DFT results

GaN(10-10) carrying 1.0 × 10¹⁴ HCl cm⁻² on a termination of one NH2 per top Ga and one H per top N, surface area of 0.99 nm² per cell by r²SCAN+rVV10 => mean Bader charge (added Cl held by hydrogen bonds alone) -0.78 e
Ru(10-10) slab, initially bare, with N surface coverage of 6.5 atoms per square nanometre, surface area of 0.92 nm² per cell by r²SCAN+rVV10 (remark: r2SCAN+rVV10's magnetism here may be an artefact) => ⟨q_Bader⟩, added N, CN_Ru = 3 -0.86 e, mean N-Ru bond distance for added N coordinated to 3 Ru 1.927 Å